DFT results

- clean Mo(110) surface, reaction MoO2Cl2 → MoO2Cl* + Cl* at a full inhibitor layer of acetic acid (bound by AcOH → C2H3O* + O* + ½ H2; 3.9 per nm²), less one molecule per cell,, supercell area 1.54 nm², p_gas = 10 Pa: transition-state theory on optB88-vdW//r²SCAN+rVV10 (remark: not checked against measurements; the product can fall back, so it assumes a further step that takes 1 s; with estimated vibrations) common logarithm of the net per-site reaction rate in s⁻¹ at 250 °C, competition from other reactions ignored 4.2, common logarithm of the net per-site reaction rate in s⁻¹ at 400 °C, competition from other reactions ignored 4.0, common logarithm of the net per-site reaction rate in s⁻¹ at 550 °C, competition from other reactions ignored 3.0
- bare (100) face of TiN, reaction [C6H5S]* + Ru(tmm)(CO)3 → [C6H5S]Ru(tmm)(CO)2* + CO (Ru(tmm)(CO)3 = tricarbonyl(trimethylenemethane)ruthenium) at a full inhibitor layer of benzenethiol (bound by PhSH → C6H5S* + ½ H2; 2.8 per nm²), supercell area 1.78 nm², p_gas = 10 Pa: transition-state theory on optB88-vdW//r²SCAN+rVV10 (remark: not checked against measurements; a higher saddle may lie on the way; a spectator ligand has slipped on or left its metal; an unconfirmed saddle; its electronic state is in doubt; the separated products may be too high; with estimated vibrations) common logarithm of the net per-site reaction rate in s⁻¹ at 150 °C, competition from other reactions ignored -11.8, common logarithm of the net per-site reaction rate in s⁻¹ at 250 °C, competition from other reactions ignored -10.0, common logarithm of the net per-site reaction rate in s⁻¹ at 350 °C, competition from other reactions ignored -8.7
- amorphous WO3 surface bearing 4.1 OH groups per square nanometer, a model of the native oxide on W metal, reaction [C4H12NSi]H* + MoO2Cl2 → [C4H12NSi]MoO2Cl* + HCl at a full inhibitor layer of bis(dimethylamino)dimethylsilane (bound by SiMe2(NMe2)2 + 2 H* → SiC4H13N* + C2H7N; 2.0 per nm²), supercell area 1.46 nm², p_gas = 10 Pa: transition-state theory on HSE06-D3(BJ)//r²SCAN+rVV10 (remark: not checked against measurements; a product has no bond to the surface, and might desorb; from a constrained structure, not a true saddle; one patch of a glass that a learned potential made; other bonds change too; the reference layer relaxed to a lower form; with estimated vibrations) common logarithm of the net per-site reaction rate in s⁻¹ at 250 °C, competition from other reactions ignored -0.5, common logarithm of the net per-site reaction rate in s⁻¹ at 400 °C, competition from other reactions ignored -0.6, common logarithm of the net per-site reaction rate in s⁻¹ at 550 °C, competition from other reactions ignored -0.5
- a-Al2O3 slab with 7.2 surface OH per nm², reaction TiCl4 → TiCl3* + Cl*, supercell area 1.11 nm², p_gas = 10 Pa: transition-state theory on optB88-vdW//r²SCAN+rVV10 (remark: r2SCAN+rVV10 missed its lab check on sticking probabilities; an unconfirmed saddle; one patch of a glass that a learned potential made; other bonds change too; the product can fall back, so it assumes a further step that takes 1 s; the saddle may be that of another motion; the slab has a lower form; with estimated vibrations) common logarithm of the net per-site reaction rate in s⁻¹ at 150 °C, competition from other reactions ignored -3.4, common logarithm of the net per-site reaction rate in s⁻¹ at 250 °C, competition from other reactions ignored -3.1, common logarithm of the net per-site reaction rate in s⁻¹ at 350 °C, competition from other reactions ignored -4.7, common logarithm of the net per-site reaction rate in s⁻¹ at 450 °C, competition from other reactions ignored -5.9